[ωB97M-V//ωB97X-D3(BJ)] gaseous Mo(CO)4(N2), name: tetracarbonyl(dinitrogen)molybdenum: Mo 4d character of the orbital vacated on vertical ionization = 69 %, O 2p character of the orbital vacated on vertical ionization = 16 %, C 2p character of the orbital vacated on vertical ionization = 9 %, hole-orbital RMS radius (vertical ionisation) = 1.8 angstrom
[harmonic transition-state theory on optB88-vdW//rev-vdW-DF2] the reaction Mo(N(CH3)2)2* + O* → Mo(CH3NCH2)(N(CH3)2)* + OH* on Mo(110) (remark: the same calculation in rev-vdW-DF2 missed its lab check on barriers): log10 of the forward rate constant in s⁻¹ at 200 °C, per site at unit coverages = -3.4, log10 of the forward rate constant in s⁻¹ at 300 °C, per site at unit coverages = -0.6, log10 of the forward rate constant in s⁻¹ at 400 °C, per site at unit coverages = 1.3, 300 °C reverse rate constant per site at unit coverages, log10(k/s⁻¹) = 3.4
[CCSD(T)//ωB97X-D3(BJ)] dissociative electron ionisation of an isolated GaCl(NH2) molecule into GaCl⁺, neutral NH2 and 2 outgoing electrons (remark: not checked against measurements): reaction threshold energy from thermochemistry at 0 K = 11.30 eV
[RPBE on r²SCAN geometries] VN (space group P-6m2), Al on N's site (remark: not checked against measurements; a structure wasn't relaxed in its final electronic state): E_sol(Al) vs. bulk Al and N2 = 8.53 eV
[ωB97X-D3(BJ)] gaseous CuI2⁺, triplet, cation of: copper diiodide (remark: a ground state's spin is unsure): Cu partial atomic charge (Hirshfeld) = 0.36 e, Hirshfeld net atomic charge on each iodine = 0.32 e, unpaired spin population on copper from Hirshfeld analysis = 0.17, Hirshfeld spin population on each I atom = 0.92
[ωB97M-V//r²SCAN+rVV10] a-Ta2O5 slab with 4.7 surface OH per nm², HfCl4 adsorbed on a full inhibitor layer of (dimethylamino)trimethylsilane (bound by SiMe3(NMe2) + H* → SiC3H9* + C2H7N; 3.9 per nm²), 1.27 nm² cell (remark: not checked against measurements; one patch of a glass that a learned potential made; the slab has a lower form): molecular E_ads, negative for exothermic adsorption = -0.48 eV
[optB88-vdW//rev-vdW-DF2] Ir(acac)3 + O → Ir(CH3C(O)CC(CH3)O)(acac)2 + OH (reactants and products adsorbed on Ir(111)), acac: acetylacetonate (remark: this method puts whole depositions too far uphill): surface reaction energy ΔE, each adsorbate in its own cell = -0.65 eV
[B3LYP-D4/C-PCM with no outer waters] [Cu(C2F3O2)(H2O)3] in water, distorted tetrahedral, singlet, ligand bound by 1 carboxyl O; ligand, in any protonation state: trifluoroacetate: Cu–O_carboxyl bond distance = 2.011 angstrom, shortest Cu–OH2 bond length = 2.083 angstrom, length of the longest copper–water bond = 2.307 angstrom
[LAK on r²SCAN geometries] amorphous In-Ga-Zn oxide (In:Ga:Zn = 1:2:1), O atom (bonded to 3 In and 1 Zn at 2.02 to 2.19 Å), defect-free, quenched sample 4 (remark: such values missed their lab check; a learned potential made the glass): ¹⁷O C_Q = -1.99 MHz
[r²SCAN] hafnium metal (Hf) (space group P6_3/mmc), Hf vacancy diffusion, self-diffusion (remark: not checked against measurements): migration energy for three-dimensional diffusion = 1.08 eV
[r²SCAN+rVV10] H/Si(111) at a coverage of one H on every top-layer Si atom, etch step (*Si)3Si(OH) + H2O(g) + H2O(g) → (*Si)2Si(OH)2 + *SiH + H2O(g) (H2O breaking the Si-Si back bond, with a second H2O as the proton's relay), 1.15 nm² cell (remark: this method missed its lab check on barriers): activation barrier relative to the adsorbed reactants = 2.42 eV, transition-state energy relative to the separated reactants = 1.49 eV, reverse barrier from the adsorbed products = 1.87 eV
[HSE06 ΔSCF on r²SCAN+rVV10 geometries] hydroxylated m-HfO2(-111) with terminal and bridging OH coverages of 2.3 and 2.3 nm⁻², Br atom (bonded to Hf of the surface; accepting an H bond from O) of reacted HfBr4 (split into Br3Hf (on Hf and O) and Br (on Hf)), coverage 0.76 per nm² (remark: its lab check passed, but had no case like this; other products may be lower): Br 3d5/2 core-level binding energy (CLBE, from the surface's pre-adsorption vacuum level, aligned to one measured peak) = 73.03 eV
[r²SCAN with semicore states] amorphous InZnO_x (In/Zn = 1/3), O atom (bonded to 2 In and 2 Zn at 1.96 to 2.18 Å), defect-free, quenched sample 4 (remark: such values missed their lab check; a learned potential made the glass): ¹⁷O C_Q = -2.88 MHz
[r²SCAN] LaPd2Si2 (lanthanum palladium silicide) (space group I4/mmm), r2SCAN structure: Sharvin conductance per unit area through the (001) plane = 0.734 ×10¹⁵ S/m², Sharvin conductance per unit area through the (100) plane = 0.525 ×10¹⁵ S/m², Sharvin conductance per unit area through the (110) plane = 0.514 ×10¹⁵ S/m², Sharvin conductance per unit area through the (101) plane = 0.585 ×10¹⁵ S/m², Sharvin conductance per unit area through the (111) plane = 0.545 ×10¹⁵ S/m²
[RPBE] C solute at the Σ7(321)[-111] STGB of fcc Cu, one solute atom per 0.96 nm² (remark: the same calculation in r2SCAN missed its lab check): solute binding energy at the most stable site relative to an interstitial site in bulk Cu, negative if bound = -0.46 eV
[rev-vdW-DF2//r²SCAN+rVV10] bare TiN(100), reaction Mo(NtBu)2(NMe2)2 → Mo(NtBu)2(NMe2)* + NMe2* (Mo(NtBu)2(NMe2)2 = bis(tert-butylimido)bis(dimethylamido)molybdenum) at a full inhibitor layer of aniline (bound by aniline → C6H6N* + ½ H2; 4.5 per nm²), 1.78 nm² cell (remark: not checked against measurements; from a constrained structure, not a true saddle): transition-state energy relative to the separated reactants = 5.17 eV, inhibitor-induced shift in transition-state energy (inhibited minus uninhibited surface, each at its best site) = 7.35 eV
[r²SCAN] In-Ga-Zn oxide (amorphous, 1:1:2 metal atomic ratio), O atom (bonded to 2 Ga and 1 Zn; 3.62 Å from the defect) at interstitial H (charge -1; as a hydroxyl; nearest metals Ga at 2.5 Å, Zn at 2.8 Å, In at 2.9 Å, Ga at 3.0 Å and Zn at 3.3 Å) (remark: not checked against measurements; a learned potential made the glass; metals trap two of the electrons, and in HSE06 such forms are almost never as stable as charge +1; includes a lasting rearrangement of the glass; without the cell's charged background, about 0.2 eV higher per unit of positive charge; with the core hole its sign may differ): initial-state chemical shift of the O 1s binding energy from its mean in the defect-free film = 0.07 eV, initial-state O 1s core-level binding energy shift relative to the same atom in the defect-free structure = -0.09 eV
[PBE0-D3(BJ)/SMD//B3LYP-D4] hydrolytic cleavage of Si–H by liquid water in the Si(GeH3)(OH)2–H cluster representing SiGe, 3 further explicit waters, in pure water, an alternative to the lowest path found, associative path (remark: this method missed its lab check): largest free energy barrier at 25 °C measured from the reactants or any preceding minimum = 90.9 kJ/mol
[transition-state theory on ωB97M-V//PBE0-D3(BJ)] gas-phase reaction SiH(NMe2)3 + NH3 → Si(NH2)(NMe2)3 + H2 (remark: not checked against measurements; the barrier from the reactants' complex may be much higher): log10 of the pseudo-first-order rate constant in s⁻¹ at 100 Pa of co-reactant and 200 °C = -16.8, log10 of the pseudo-first-order rate constant in s⁻¹ at 100 Pa of co-reactant and 300 °C = -13.5, log10 of the pseudo-first-order rate constant in s⁻¹ at 100 Pa of co-reactant and 400 °C = -11.1
[RPBE on r²SCAN+rVV10 geometries] one Ir atom on free-standing monolayer h-BN with a divacancy (remark: not checked against measurements; leaving the opening costs more): trans-sheet penetration energy barrier measured from the as-landed position = 0.81 eV
[DD-r²SCAN] α-quartz silicon(IV) oxide, Nb incorporated on the Si sublattice, net spin 1 μB at charge 0 and 2 μB at charge -1 (remark: such values missed their lab check): relaxation energy in charge state 0, from the equilibrium geometry of charge state -1 = 1.39 eV, Huang–Rhys S of the final charge state 0 after a vertical transition at the geometry of charge state -1 = 34, 1D effective phonon energy ħΩ, charge 0, 0/-1 CCD = 34 meV, relaxation energy in charge state -1, from the equilibrium geometry of charge state 0 = 1.35 eV, Huang–Rhys S of the final charge state -1 after a vertical transition at the geometry of charge state 0 = 33, 1D effective phonon energy ħΩ, charge -1, 0/-1 CCD = 34 meV
[HSE06 (relaxed in HSE06) + transition-state theory with r²SCAN prefactors] interstitial H in a non-crystalline In-Ga-Zn mixed oxide (In:Ga:Zn = 3:1:2 by moles of metal), 168-atom sample no. 7 (remark: a learned potential made the glass; the activation energy is too high, to judge by measurements): activation energy for defect diffusion (charge +1, 100–400 °C) = 1.38 eV, base-10 logarithm of the diffusivity prefactor D_0 in cm²/s in the +1 charge state, 100–400 °C = -0.5
[rev-vdW-DF2] tungsten trichloride (WCl3) (space group R-3) (remark: has imaginary modes; open d shells are described poorly without a U; only collinear orders in a small cell were searched): net magnetisation per formula unit = 0.00 μB, site magnetic moment (max.) = 0.35 μB
[DD-r²SCAN] β-trisilicon tetranitride (space group P6_3/m), C incorporated on the N sublattice adjacent to B incorporated on the Si sublattice, in its lowest form at each charge (remark: the supercell may bias an open shell's anisotropy; not checked against measurements): dΔE_f/dε for (001) in-plane biaxial strain (positive in tension), q = -1, ε_F = 0 at the VBM = 11 meV/%, strain derivative of the defect formation energy for uniaxial stress along [100] (tensile strain positive), charge state -1, E_F at the VBM, minimum over defect orientations = -3 meV/%, maximum strain derivative of the defect formation energy over orientations, uniaxial tension along [100], charge state -1, Fermi level at the VBM = 11 meV/%
[scalar-relativistic ωB97M-V] free pair of neutral sodium and thallium atoms, lowest electronic state found, spin-unrestricted (remark: unlike r2SCAN's): net number of unpaired electrons at 2.4 Å = 0.00, net number of unpaired electrons at 2.6 Å = 0.00, net number of unpaired electrons at 2.8 Å = 0.00
[optB88-vdW//rev-vdW-DF2] MoO(NH)Cl2* dissociation to MoOCl2* + NH* on β-Mo2N(001) (Mo/N termination) (remark: the same calculation in rev-vdW-DF2 missed its lab check): transition-state energy relative to the adsorbed reactant = 1.35 eV
[optB88-vdW//rev-vdW-DF2] the reaction cyclo[CH(CH2CH3)CH2CH2CH2CH2]* → cyclo[C(CH2CH3)CH2CH2CH2CH2]* + H* on Al/Ni-terminated NiAl(110) (remark: the same calculation in rev-vdW-DF2 missed its lab check; the barrier may be too low, as DFT didn't follow the whole path): transition-state energy relative to the adsorbed reactant = 1.59 eV, E_TS − E(gas-phase reactant) = 0.91 eV
[r²SCAN] cobalt disilicide (CoSi2) (space group Fm-3m), (110) slab, fluorite-type structure, 16.9 Å slab, relaxed in the 1×1 cell, cut between atomic planes 1.88 Å apart, with Co and Si outermost on both sides, for the Co atom 1.92 Å below the outermost atom: outward displacement from the ideal bulk position = -0.02 angstrom, in-plane shift Δr_∥ from the bulk lattice site = 0.00 angstrom, QTAIM atomic charge = -1.26 e, shortest Co-Si interatomic distance = 2.259 angstrom
[r²SCAN + SOC + Boltzmann transport with a constant relaxation time] intermetallic Lu3Pt4 (space group R-3), r2SCAN structure (remark: the same calculation in r2SCAN missed its lab check on Hall coefficients for a constant mean free path; the mean Hall coefficient's sign depends on the scattering that is assumed): normal Hall coefficient at 295 K (low field along a, negative for n-type conduction) = -1.36 ×10⁻¹⁰ m³/C, weak-field ordinary Hall constant at 295 K for a c-axis field (positive if hole-like) = -5.13 ×10⁻¹⁰ m³/C, direction-averaged initial slope dρ_H/dB of the ordinary Hall resistivity at 295 K (negative if electron-like) = -2.62 ×10⁻¹⁰ m³/C
[r²SCAN+rVV10] 4H-SiC(0001) slab with every top-layer silicon atom terminated by one hydrogen atom, reaction Si-H* + MoOCl4 → Si-(MoOCl4·H)*, 0.98 nm² cell (remark: not checked against measurements; on the hexagonally stacked one of this polytype's two terraces): reaction energy to the adsorbed products, relative to the separated reactants = -0.38 eV
[CCSD(T)//PBE0-D3(BJ)] gaseous TiF4, 10 Pa in 100 Pa of N2 (remark: not checked against measurements): common logarithm of the equilibrium monomer content at 100 °C, as a fraction of formula units = 0.0, common logarithm of the equilibrium monomer content at 200 °C, as a fraction of formula units = 0.0, common logarithm of the equilibrium monomer content at 300 °C, as a fraction of formula units = 0.0, common logarithm of the equilibrium monomer content at 400 °C, as a fraction of formula units = 0.0
[CCSD(T)//PBE0-D3(BJ)] gas-phase reaction Cu(Me-amd) → CuH + CH3NC(CH3)NCH2, Me-amd: N,N'-dimethylacetamidinate (remark: the same calculation in ωB97M-V missed its lab check on main-group barriers; the saddle lies below the separated products): ΔH‡ at 298 K for one step = 50.6 kJ/mol